Computed values

1. amorphous SiO2 with 4.1 OH per nm², reaction OH* + BuPO3H2 → O2P(OH)Bu* + H2O (BuPO3H2 = butylphosphonic acid), 1.45 nm² cell: HSE06-D3(BJ)//r2SCAN+rVV10 (remark: r2SCAN+rVV10 missed its lab check on barriers; one patch of a glass that a learned potential made; the slab has a lower form) activation barrier from the adsorbed state 1.06 eV, transition-state energy referenced to the reactants at infinite separation -0.65 eV
2. Si(100)-(2×1), with one F on each dimer atom, etch step (*Ge)2SiF2 + HF(g) → (*Ge)SiF3 + *GeH (HF breaking the Si-Ge back bond; once the site has reacted with 1 F2; Ge in place of three of the site's Si neighbours), 1.18 nm² cell: HSE06-D3(BJ)//r2SCAN+rVV10 with a ωB97M-V cluster correction (remark: r2SCAN+rVV10 missed its lab check on barriers) activation energy from the adsorbed state 1.33 eV, energy of the TS referenced to the separated reactants 1.04 eV, backward reaction barrier 2.13 eV, effective barrier, defined as the largest rise from any state to a later state 1.33 eV
3. Si(001) surface with a 2×1 surface unit cell and H termination, reaction SiCl2(g) + H* → SiHCl2* (insertion in a surface bond) at a surface Ge atom next to Si, 2.36 nm² cell: r2SCAN+rVV10 (remark: not checked against measurements) activation energy from the adsorbed state 0.63 eV, apparent barrier referenced to separated reactants -0.01 eV, backward reaction barrier 2.16 eV, energetic span of the reaction path (largest rise from any state to a later one) 0.63 eV
4. Ru (0001), bare, reaction Ru(dmbd)(CO)3 → C9H9O3Ru* + H* (by C-H scission; Ru(dmbd)(CO)3 = tricarbonyl(2,3-dimethylbutadiene)ruthenium), 1.01 nm² cell: RPBE//r2SCAN+rVV10 (remark: r2SCAN+rVV10 missed its lab check on barriers) activation barrier from the adsorbed state 0.62 eV, transition-state energy referenced to the reactants at infinite separation -0.28 eV
5. non-crystalline Ta2O5 bearing 4.7 surface OH groups per nm², reaction O-H* + HfCl4 → O-HfCl3* + HCl (first ligand exchange), 1.27 nm² cell: RPBE//r2SCAN+rVV10 (remark: r2SCAN+rVV10 missed its lab check on barriers; one patch of a glass that a learned potential made) activation energy from the adsorbed state 0.21 eV, E(TS) − E(separated reactants) -0.08 eV, reverse activation barrier Ea,r with respect to the adsorbed products 0.36 eV
6. amorphous Si3N4 surface with 4.3 NH2 nm⁻² and 4.3 NH nm⁻², reaction N-H* + SiMe3Cl → N-SiMe3* + HCl (SiMe3Cl = chlorotrimethylsilane), 1.16 nm² cell: ωB97M-V//r2SCAN+rVV10 (remark: r2SCAN+rVV10 missed its lab check on barriers; its edge-sharing tetrahedra may be unusually reactive; one patch of a glass that a learned potential made; the slab has a lower form) activation barrier from the adsorbed state 1.06 eV, transition-state energy referenced to the reactants at infinite separation 0.45 eV
7. clean (010) surface of orthorhombic NiSi (Pnma setting with b < a and b < c), etch step SF6(g) → 2 F (each on 1 Si) + SF4 (on 1 Ni), where the SF4 is held only through its F, with no bond from its S to the surface (SF6 breaking its S-F bond), 1.13 nm² cell: RPBE//r2SCAN+rVV10 (remark: not checked against measurements; a structure isn't fully relaxed; the surface is metastable, as it has a lower form) activation energy from the adsorbed state 0.28 eV, energy of the TS referenced to the separated reactants 0.43 eV, backward reaction barrier 4.95 eV, effective barrier, defined as the largest rise from any state to a later state 0.43 eV
8. Cu2O(100) with 5.6 bridging OH/nm² (model of native copper oxide), reaction OH* + EtOH → OEt* + H2O (EtOH = ethanol), 1.43 nm² cell: optB88-vdW//r2SCAN+rVV10 (remark: r2SCAN+rVV10 missed its lab check on barriers; a lower path may exist) activation barrier from the adsorbed state 0.74 eV, transition-state energy referenced to the reactants at infinite separation -0.02 eV
9. clean TiN(100), reaction SiMe3(NMe2) → SiMe3* + NMe2* (SiMe3(NMe2) = (dimethylamino)trimethylsilane), 1.16 nm² cell: RPBE//r2SCAN+rVV10 (remark: r2SCAN+rVV10 missed its lab check on barriers) activation barrier from the adsorbed state 1.53 eV, transition-state energy referenced to the reactants at infinite separation 2.20 eV
10. phosphosilicate glass (P/Si molar ratio 0.125, simulated as Si32P4O74), reaction P-O + NH3 → P-NH2 + H-O of one molecule with one P-O bond, at one 1.58 Å bond picked for a low transition state, with the attacked P bonded to 4 O, and the leaving O to 2 P at an angle of 132° to the bond: rev-vdW-DF2 on r2SCAN+rVV10 geometries (remark: barely checked against measurements; the glass is a bond-switching model; other bonds change too; probably about 0.2 eV too low, to judge by coupled cluster on molecules; includes the molecule's move from another atom, where it may react more easily) activation barrier ΔE‡ referenced to the molecule's most stable precursor state at the bond 1.86 eV
11. adsorbate-free Al0.25Ga0.75N(10-10), reaction NH3(g) → NH2* + H* (dissociative adsorption; NH2 goes to the Ga atom and H to the N atom) at two bonded surface atoms (bare Ga and bare N), 1.29 nm² cell: rev-vdW-DF2//r2SCAN+rVV10 (remark: r2SCAN+rVV10 missed its lab check on barriers; one random arrangement of the alloy; the adsorbed state is at another site) activation energy from the adsorbed state 1.17 eV
12. mixed SH- and H-terminated Ge(100)-(2×1), one of each on every dimer, SH all on one side of the dimer row, reaction S-H* + Hf(NMe2)4 → S-Hf(NMe2)3* + HNMe2 (first ligand exchange), 1.28 nm² cell: HSE06-D3(BJ)//r2SCAN+rVV10 (remark: r2SCAN+rVV10 missed its lab check on barriers; a barrierless path may exist; the reference surface relaxed to a lower form) activation energy from the adsorbed state 0.04 eV, apparent barrier referenced to separated reactants -0.72 eV, Eb,rev referenced to the adsorbed products 0.96 eV, overall reaction barrier, maximum energy rise from any state to a subsequent state, including product desorption 0.40 eV
13. clean α-MoO3(010), etch step ClF3(g) → ClF2 (on 1 O) + F (on 1 Mo) (ClF3 breaking its Cl-F bond), 1.29 nm² cell: HSE06-D3(BJ)//r2SCAN+rVV10 (remark: not checked against measurements; the slab may be too thin) activation energy from the adsorbed state 0.71 eV, energy of the TS referenced to the separated reactants 0.48 eV, backward reaction barrier 0.27 eV, effective barrier, defined as the largest rise from any state to a later state 0.71 eV
14. amorphous Al2O3 with 7.2 OH per nm², reaction C3H9Si* + H2 → C3H10Si + H* at a full inhibitor layer of chlorotrimethylsilane (bound by SiMe3Cl + H* → SiC3H9* + HCl; 2.7 per nm²), 1.11 nm² cell: HSE06-D3(BJ)//r2SCAN+rVV10 (remark: r2SCAN+rVV10 missed its lab check on layers' densities and losses; one patch of a glass that a learned potential made; the slab has a lower form) activation barrier from the adsorbed state 2.25 eV, transition-state energy referenced to the reactants at infinite separation 2.17 eV, reaction energy from the separated reactants to the adsorbed products 0.98 eV, ΔE_rxn (separated reactants → separated products) 1.40 eV, desorption energy of the gaseous by-product 0.42 eV
15. m-HfO2(-111) surface with mixed hydroxylation, 2.3 bridging and 2.3 terminal OH per nm², reaction O-H* + SiMe3(OEt) → O-SiMe3* + EtOH (first ligand exchange), 1.31 nm² cell: ωB97M-V//r2SCAN+rVV10 (remark: r2SCAN+rVV10 missed its lab check on barriers; a higher saddle may lie on the way; other bonds change too) activation energy from an intermediate 1.04 eV, apparent barrier referenced to separated reactants -0.45 eV, Ea,rev (from an intermediate) 0.81 eV, overall reaction barrier, maximum energy rise from any state to a subsequent state, including product desorption 1.13 eV